DFT-r2SCAN gives TmPt2Al in Fm-3m (element: Al) an average screening contribution to the Al 2p3/2 shift of 0.24 eV.